First-principles data

* Mo₂S₃Se (P3m1, No. 156): PBE+D3(BJ) (remark: without LO-TO splitting) top zone-centre optical mode 463 cm^-1
* In₆AlP₇ (I4̄m2, No. 119), (001)-plane biaxial strain: +3%: LDA calculated bandgap energy 0.7 eV
* HfTa₂NbO₈ (Imm2, No. 44), -3% uniaxial strain parallel to [010]: rev-vdW-DF2 calculated bandgap energy 0.0 eV
* PbCd₄Se₅ (Imm2, No. 44): LDA formation energy from the elements -0.5 eV/atom
* CrNbCSi (R3m, No. 160), (0001)-plane biaxial strain: +2%: PBE density of states N(E) averaged over approximately E_F ± 0.2 eV 0.647 states/eV per atom, average electron speed at the Fermi level 3.016 10⁵ m/s, spin polarization around the Fermi energy 2.94 %, maximum site-projected spin moment 1.852 Bohr magnetons
* Ga₂AlAsSb₂ (P3m1, No. 156): r²SCAN (remark: without LO-TO splitting) top zone-centre optical mode 324 cm^-1
* PbO, two-dimensional crystal, uniaxial strain of +1.2% in the sheet plane, transverse to the shortest primitive vector: r²SCAN IP 5.0 eV
* Pd₂Ni₂SiGe₃ (Pm, No. 6): PBEsol cell volume per atom 14 Å³/atom
* Sc₄Ni₃O₆F₆ (I4̄3m, No. 217): r²SCAN magnetic moment 0.1 Bohr magnetons per atom
* Ta₃Nb₃C₂S₄ (P3̄m1, No. 164): PBE calculated bandgap energy 0.0 eV
* Ga₃Al₂Sb₃Bi₂ (R3m, No. 160), (0001)-plane biaxial strain: +2%: PBEsol cell volume per atom 31 Å³/atom
* FeSi-type RuSi (P2₁3, No. 198): PET-MAD-S 1.6 (machine-learned potential) cell volume per atom 13 Å³/atom
* TiTaW₂Mo₄ (P4/mmm, No. 123): PET-OMAD-S (machine-learned potential) incompressibility 238 GPa
* Sr₂PdAu₃Ge₄ (I2₁2₁2₁, No. 24): PET-OMat-S (machine-learned potential) formation energy from the elements -0.5 eV/atom
* TiTaGe₂Si₂ (F222, No. 22), (001)-plane biaxial strain: +0.8%: LDA lattice parameter a 4.870 Å, unit-cell parameter b 8.410 Å, lattice constant c 8.643 Å, calculated density 8.073 g/cc, mean NN distance 2.565 Å, shortest Ta–neighbor distance in the first coordination shell 2.597 Å
* PtNiSi (F4̄3m, No. 216): LDA density of states N(E) averaged over approximately E_F ± 0.2 eV 0.576 states/eV per atom, average electron speed at the Fermi level 6.971 10⁵ m/s
* AgAlTe₂ (Pm, No. 6), +3% uniaxial strain parallel to [100]: PBEsol longest Te–X distance (X = first-shell neighbor) 2.855 Å, average transverse strain -1.168 %
* Zr₂Al₃C₄ (P6₃/mmc, No. 194): LDA (remark: doubtful: it includes the strain energy of another functional's geometry) formation energy from the elements -0.5 eV/atom
* MgTe (Fm-3m), +2% uniaxial strain along [111], other dimensions held: PET-OMAD-S+D3(BJ) (machine-learned potential) elastic strain energy 2.548 meV atom⁻¹, uniaxial stress σ (positive in tension) 1.648 GPa
* Nb₂S₃Se, two-dimensional crystal, using the Mo₂S₃Se cell parameters: r²SCAN (remark: doubtful) electron work function 5.9 eV
* Sn4Ge2SeTe5 (P3m1), +3% biaxial strain in the (0001) plane, other dimensions held: LAK calculated bandgap energy 0.7 eV
* LuScTa₂O₈ (P2, No. 3), (001)-plane biaxial strain: -0.75%: PBEsol calculated bandgap energy 4.2 eV
* TiTaSi₄ (F222, No. 22), -1.6% uniaxial strain parallel to [100]: PBE lattice parameter a 4.740 Å, unit-cell parameter b 8.352 Å, lattice constant c 8.651 Å, calculated density 6.616 g/cc, mean NN distance 2.545 Å, shortest Ta–neighbor distance in the first coordination shell 2.594 Å
* Sc₃Al₂N₅ (Immm, No. 71), +1% biaxial strain in (001), no Poisson relaxation: PBEsol mean NN distance 2.132 Å, shortest N–neighbor distance in the first coordination shell 2.092 Å, longest N–X distance (X = first-shell neighbor) 2.253 Å